Calculated properties

- otherwise H-covered Si(001)-2×1 with rebonded SB steps, reaction SiH2Cl2(g) → SiH2Cl* + Cl* (dissociative adsorption) at the two atoms of the upper terrace's last dimer (bare Si and bare Si), 4.73 nm² cell: transition-state theory on r2SCAN+rVV10 (remark: this method missed its lab check on barriers) log10 of the rate constant in s⁻¹ from the adsorbed state at 800 °C 11.2
- amorphous SiO2 with 4.1 OH per nm², etch step (*O)SiCl3 + HCl(g) + H2O(g) → *OH + H2O(g) + SiCl4(g) (HCl breaking the last Si-O back bond, with H2O as the proton's relay; once the site has reacted with 2 HCl), at the Si that starts bonded to O at 1.61, Cl at 2.01, Cl at 2.03 and Cl at 2.04 Å, whose 1.61 Å bond breaks, 1.45 nm² cell: transition-state theory on HSE06-D3(BJ)//r2SCAN+rVV10 with a ωB97M-V cluster correction (remark: r2SCAN+rVV10 missed its lab check on barriers; a proton is already shared or passed in the adsorbed state; one patch of a glass that a learned potential made; one site of one small amorphous model; the products lie above the transition state; the surface is metastable, as it has a lower form) log10 of the rate constant in s⁻¹ for reaction from the adsorbed state at 25 °C -9.9, log10 of the rate constant in s⁻¹ for reaction from the adsorbed state at 250 °C -0.5, log10 of the rate constant in s⁻¹ for reaction from the adsorbed state at 600 °C 4.6
- clean Si(001)-2×1, reaction PH3(g) → PH2* + H* (dissociative adsorption) at the two atoms of one dimer (bare Ge and bare Ge), 2.36 nm² cell: transition-state theory on RPBE//r2SCAN+rVV10 (remark: r2SCAN+rVV10 missed its lab check on barriers; the adsorbed state is at another site) log10 of the rate constant in s⁻¹ from the adsorbed state at 400 °C 4.8, log10 of the rate constant in s⁻¹ from the adsorbed state at 600 °C 6.6, log10 of the rate constant in s⁻¹ from the adsorbed state at 800 °C 7.7, log10 of the rate constant in s⁻¹ from the adsorbed state at 1000 °C 8.5